Simulation summary

At the r²SCAN+rVV10 level, the band of the bend of OH bonded to Si (the lower in wavenumber of 2 such; one mode per cell) at the reacting site after the step Zn-O-H* + Hf(NMe2)4 → Zn-O-Hf(NMe2)3* + HNMe2 (earlier: ZnMe2 binds at O-H and loses Me as CH4, then H2O replaces the grafted group's Me with OH, releasing CH4) on α-cristobalite SiO2(101) with a single-silanol density of 4.9 nm⁻² (1.6 nm² cell) (remark: not checked against measurements; the product may have lower forms) shows an absolute IR intensity A per cell (E-field perpendicular to the surface) of 8.9 km/mol.